Computed values

LAK with a full core hole on r²SCAN geometries gives an O atom (neighbours Ga at 1.82 Å (which has 4 O), Zn at 1.96 Å (4 O), In at 2.05 Å (5 O)) in amorphous InGaZnO4 of low density (5.53 g/cm³) (defect-free, quenched sample 2, 1 eV broadening, energy scale calibrated to ZnO's measured peak) (remark: not checked against measurements; a learned potential made the glass) an O K-edge absorption cross section at the 1st of 3 peaks of 1.05 Mb, an O K-edge absorption cross section at the 2nd of 3 peaks of 0.86 Mb and an O K-edge absorption cross section at the 3rd of 3 peaks of 0.38 Mb.